Computed values

Within rVV10, ZrHfO4 in Pc, no. 7 (at 4 GPa) is found to have a computed minimum vertical band gap of 3.982 eV.